First-principles data

Compound  Space group  Case  Theory  D(E) averaged from about 0.4 eV below to about 0.4 eV above E_F [states/eV per atom]
orthorhombic Zr₂MgN₃  Pnma  point defect Zn_Mg, 1 in 8  DFT (LDA)  0.169